Ag2W2O7 (P-1), Mo substituting for W (5-fold site), 1 in 8 by HSE06 → substitutional energy 0.86 eV